Simulation summary

Pt₂SSe in P4̄m2, tetragonal, Cl at the S position (Cl_S), substituted fraction x = 1/8 by DFT-PBEsol → substitution energy 1.38 eV
Hf₃Te₂ in I4/mmm, tetragonal, Mn at the Hf position (Mn_Hf) (10-fold site), substituted fraction x = 1/15 by r²SCAN+rVV10 → substitution energy 1.26 eV